First-principles data

PBE gives HoCr2Mn4Sn6 (space group Cmm2) a formation energy per atom of -0.06 eV per atom. SevenNet-l3i5 (machine-learned potential) gives NbMo₃Se₂Te₆ (space group No. 8) (remark: doubtful: it includes the strain energy of another functional's geometry) a formation energy per atom of -0.40 eV per atom. PBE+D3(BJ) gives WMoP₂Br₂ (space group No. 187) a formation energy per atom of 0.06 eV per atom. PBEsol predicts that strontium lead oxide (SrPbO₂) (space group No. 123) has a formation energy per atom of -1.95 eV per atom. PBEsol predicts that ZnN4H8Br2 (space group C2/m) has a formation energy per atom of -0.45 eV per atom. r2SCAN predicts that Fe5CoPtNi (space group P4/mmm) (remark: doubtful: it includes the strain energy of another functional's geometry) has a formation energy per atom of -0.08 eV per atom. PBEsol predicts that Mg₂TiSiO₆ (space group No. 146) has a formation energy per atom of -2.90 eV per atom. LAK gives HfMoCN (space group No. 6) (remark: doubtful: it includes the strain energy of another functional's geometry) a formation energy per atom of -0.61 eV per atom. PBE predicts that a sheet of Al2SeS has a formation energy per atom of -0.79 eV per atom. PBEsol gives CrFePd₆ intermetallic (space group No. 107) (remark: doubtful: it includes the strain energy of another functional's geometry) a formation energy per atom of -0.03 eV per atom. MACE-MPA-0+D3(BJ) (machine-learned potential) gives lanthanum lutetium aluminum oxide (LaLuAl₂O₆) (space group No. 123) a formation energy per atom of -3.49 eV per atom. MS2 predicts that calcium gold silicide (CaAu₂Si₂) (space group No. 139) (remark: doubtful: it includes the strain energy of another functional's geometry) has a formation energy per atom of -0.40 eV per atom. r2SCAN gives AuCuSn₂ intermetallic (space group No. 146) a formation energy per atom of -0.06 eV per atom. r2SCAN gives LuScAl2O6 (space group I-42m) a formation energy per atom of -3.46 eV per atom. r²SCAN+rVV10 predicts that AlB₅Sb₆ (space group No. 38) (remark: doubtful: it includes the strain energy of another functional's geometry) has a formation energy per atom of 0.85 eV per atom. AM05 predicts that La5ScO9 (space group P3m1) has a formation energy per atom of -3.43 eV per atom.